When a single Au adatom at a close-packed step of W(110) is calculated with r²SCAN+rVV10 (remark: the slab's magnetism may be an artefact), the d(W)_min at the bottom of the step is 2.65 angstrom, the qB at the foot of the step is -0.67 e and the Hirshfeld spin moment, absolute value, at the step's foot is 0.00 Bohr magnetons.